Calculated properties

clean Cu(111) surface, surface Cu atom (bonded to H and 9 Cu, and to Si of the adsorbate; 0.1 Å above the adsorbate-free surface's top heavy atom) beside reacted SiH3(OH) (split into H3OSi (on Cu) and H (on Cu)), areal coverage of 1.14 per square nanometer | PBEsol ΔSCF on r2SCAN+rVV10 geometries (remark: its lab check passed, but had no case like this; other products may be lower) | binding energy of the Cu 2p3/2 photoemission line (zero at the Fermi level, calibrated using one measured line): 933.02 eV | ΔE$_B$(Cu 2p3/2) relative to the substrate line: 0.21 eV
clean (111) surface of Cu$_2$O, surface Cu atom (bonded to H and O; 0.8 Å below the adsorbate-free surface's top heavy atom) beside reacted SiH3(NiPr2) (split into C6H16NSi (on Cu and O) and H (on Cu)), areal coverage of 0.81 per square nanometer | HSE06 ΔSCF on r2SCAN+rVV10 geometries (remark: its lab check passed, but had no case like this; another termination may be more stable; the surface is metastable, as it has a lower form; includes a rearrangement of the slab; its calibration, in a metal, may not carry over; other products may be lower; less sure for a transition metal in a compound) | Cu 2p3/2 core-level binding energy (CLBE, from the surface's pre-adsorption vacuum level, aligned to one measured peak): 938.04 eV